Mn2O24P6SnV3 (#1) | r²SCAN+U | hole mass 2° off [101]: 19 mₑ
C16H12O5Zn (P2/c) | r²SCAN+rVV10 | hole effective mass along the c axis: 1.8 mₑ | hole eff. mass (b direction): 7.8 mₑ | hole effective mass perpendicular to the bc plane: 39 mₑ